Computed values

* dissociation of adsorbed CH3CH2OH into adsorbed CH3CHOH and H on Mo(110) with 2.3 preadsorbed Cp ligands per nm², 1.75 nm² cell: harmonic transition-state theory on RPBE//rev-vdW-DF2 (remark: any barrier to entering the layer is left out) log10(s_r) at 300 °C, with s_r the reactive sticking coefficient without blocking by the layer -15.8
* N2H4* → NH2NH* + H* on Ir(211) already carrying 9.1 × 10¹⁴ NH/cm², 1.09 nm² cell: harmonic transition-state theory on r2SCAN+rVV10//rev-vdW-DF2 (remark: the same calculation in rev-vdW-DF2 missed its lab check on clean surfaces' barriers; the layer rearranges into a higher form than its reference, and a lower one may exist; any barrier to entering the layer is left out) log10(s_r) at 300 °C, with s_r the reactive sticking coefficient without blocking by the layer -2.3
* dissociation of adsorbed HCOOH into COOH* and H* on Ru(10-15) bearing 1.2 2,4-dimethylpentadienyl per nm², 1.69 nm² cell, dmpd: 2,4-dimethylpentadienyl: harmonic transition-state theory on optB88-vdW//rev-vdW-DF2 (remark: the same calculation in rev-vdW-DF2 missed its lab check on clean surfaces' barriers; any barrier to entering the layer is left out) log10(s_r) at 300 °C, with s_r the reactive sticking coefficient without blocking by the layer 0.0
* reaction SiH3CH3* → CH3* + SiH3* on Ru/Si-terminated CsCl-type RuSi(110) precovered with 13.4 O per nm², 0.97 nm² cell: harmonic transition-state theory on RPBE//rev-vdW-DF2 (remark: the layer has a lower arrangement that the search missed; the surface itself rearranges; counts from the reactant's rearranged layer; the top may be too high, as its layer is in a higher form than the reactant's; may include a further rebuilding of the surface) log10(s_r) at 300 °C, with s_r the reactive sticking coefficient without blocking by the layer -46.9
* HCHO* → CH2* + O* on Rh(111) already carrying 3.0 × 10¹⁴ CH2CHCH2/cm², 1.01 nm² cell: harmonic transition-state theory on rev-vdW-DF2 (remark: this method missed its lab check on clean surfaces' barriers; any barrier to entering the layer is left out) log10(s_r) at 300 °C, with s_r the reactive sticking coefficient without blocking by the layer -4.0
* surface reaction SiH3CH3_ad → SiH2CH3_ad + H_ad on Si-terminated NbSi2(10-12) in the presence of 5.2 coadsorbed I per nm², 1.53 nm² cell: harmonic transition-state theory on RPBE//rev-vdW-DF2 (remark: the surface itself rearranges; the layer rearranges into a higher form than its reference, and a lower one may exist; any barrier to entering the layer is left out) log10(s_r) at 300 °C, with s_r the reactive sticking coefficient without blocking by the layer -8.0
* bond scission in RuCl4* yielding RuCl3* + Cl* on Al-terminated RuAl(100) after adsorption of an additional 14.9 Al atoms nm⁻², 1.07 nm² cell: harmonic transition-state theory on RPBE//rev-vdW-DF2 (remark: the saddle has no imaginary mode on a rigid slab; the layer is metastable; the saddle is mainly another motion than the bond's breaking; may be too fast, as any rise to the separated fragments isn't counted) base-10 logarithm of the reactive sticking coefficient at 300 °C 0.0